formula  space group  theory  result
LaCo2Ga5  Immm, orthorhombic  r2SCAN  quadrupole coupling size (Co) 9.64 MHz; highest NQR line (Co) 1.93 MHz
CrFe3B2  Fmm2, orthorhombic  r2SCAN  quadrupole coupling size (B) 1.06 MHz; highest NQR line (B) 0.547 MHz
C22H28N2O2S2  C2, monoclinic  r²SCAN+rVV10  quadrupole coupling size (N) 5.89 MHz; highest NQR line (N) 4.53 MHz; field gradient Vzz (S) -27.1 ×10²¹ V/m²; field gradient's asymmetry (S) 0.71; quadrupole coupling size (S) 45.4 MHz; highest NQR line (S) 24.5 MHz
C22H28CoN2O10  P-1, triclinic  r²SCAN+rVV10  quadrupole coupling size (Co) 123 MHz; highest NQR line (Co) 25.9 MHz